Calculated properties

| Compound | Space group | Theory | Remark | E_f [eV/atom] |
|---|---|---|---|---|
| cubic ZrPbO3 | Pm-3m, no. 221 | PBEsol | doubtful: it includes the strain energy of another functional's geometry | -2.5 |